First-principles data

Task: estimate the MACE-MPA-0 (machine-learned potential) result for rhombohedral AlBiCu2O6 (space group R3, no. 146).
Answer: energy of formation -1.31 eV per atom

Q: What does PET-OMat-S (machine-learned potential) give for monoclinic CaCu2SSe3Sn (space group Cm, no. 8)?
A: The energy of formation is -0.66 eV per atom.

Q: What does HSE06 give for monoclinic GeSiW (space group C2/m, no. 12) (remark: doubtful: it includes the strain energy of another functional's geometry)?
A: The energy of formation is -0.13 eV per atom.

Task: estimate the r2SCAN+D3(BJ) result for trigonal CaO8Tc2 (space group P-3m1, no. 164) (remark: doubtful).
Answer: energy of formation -1.96 eV per atom

Task: estimate the PBEsol result for tetragonal Au2GaY3 (space group P4/mmm, no. 123).
Answer: energy of formation -0.79 eV per atom

Q: What does r2SCAN give for orthorhombic Al4BaGa2 (space group Cmmm, no. 65)?
A: The energy of formation is -0.26 eV per atom.

Task: estimate the PBEsol result for MgLuCuP2 (space group P3m1).
Answer: energy of formation -0.89 eV per atom

Q: What does PET-MAD-S 1.6 (machine-learned potential) give for trigonal Cd2Hg3Se8Zn3 (space group P3m1, no. 156)?
A: The energy of formation is -0.58 eV per atom.